First-principles data

| formula | symmetry | system | functional | result |
|---|---|---|---|---|
| SiGe | Pmma | neutral Si vacancy (VSi), in-plane biaxial strain of +3%, (010) orientation (pseudocubic {110}), 32-atom simulation cell, Si-rich growth conditions | PBEsol | ΔEf 3.20 eV |
| GeSiO4 | Cc | - | HSE06@PBE | calculated Eg^dir 6.216 eV |